- Ca2PI (R-3m): LDA hole mass (harmonic mean over directions) 0.628 m_e